Calculated properties

Within r2SCAN, Cs<sub>2</sub>Zn<sub>2</sub>F<sub>7</sub> in Cmmm, no. 65 is found to have a calculated electronic band gap of 0.00 eV.